| Compound | Space group | System | Method | Remark | Result |
|---|---|---|---|---|---|
| α-Be3N2 (110) | - | top layer Be6N4, then Be2N, from the bulk band edges | DFT (r2SCAN) | - | IP 5.4 eV |
| LaYTe3 | Cmcm | zirconium on the yttrium site (ZrY) | hybrid DFT (HSE06) | - | (+1/0) charge transition level above the VBM 0.55 eV; (+1/0) charge transition level below the CBM 0.02 eV |
| α-Ga4GeO8 | - | gallium antisite on the germanium site (GaGe) | hybrid DFT (HSE06) | further charges may be stable | (+1/0) charge transition level above the VBM 0.65 eV; (+1/0) charge transition level below the CBM 3.63 eV; (0/-1) charge transition level above the VBM 0.86 eV; (0/-1) charge transition level below the CBM 3.41 eV |
| Ga2S3 | Imm2 | chlorine on the sulfur site (ClS), Wyckoff position 2a (0, 0, 0.24) | r2SCAN with HSE06 band edges | - | unpaired electron count at charge +1 0.00; unpaired electron count at charge 0 1; unpaired electron count at charge -1 0.00 |
| Sr2GdRuO6 (010) | P21/c | top layer O, then O and Sr, from the bulk band edges | hybrid DFT (HSE06) | - | CBM depth below vacuum 4.1 eV |
| NASICON-type SrZr4(PO4)6 | - | chlorine on the oxygen site (ClO), 18f site at (0.06, 0.22, 0.4) | r2SCAN with HSE06 band edges | - | (+1/-1) charge transition level above the VBM 4.24 eV; (+1/-1) charge transition level below the CBM 2.18 eV |
| KCuAlF6 (101) | Pnma | top layer F, then Cu and K | DFT (r2SCAN) | - | empty surface state depth below E_C 0.38 eV; mean in-plane tensile surface stress 0.1 N/m |
| Tb2CuGe4O12 (010) | P-1 | top layer O, then Ge, O and O, from the bulk band edges | DFT (r2SCAN) | 4f levels left out | IP 7.6 eV |